r2SCAN+rVV10 gives Rb4Au6S5 in P-62c a mean Bader charge (Rb) of 0.82 e, a mean Bader charge (Au) of -0.01 e and a mean Bader charge (S) of -0.65 e.

r²SCAN gives VPdAu2 in P21/m a mean Bader charge (V) of 1.17 e, a mean Bader charge (Pd) of -0.37 e and a mean Bader charge (Au) of -0.40 e.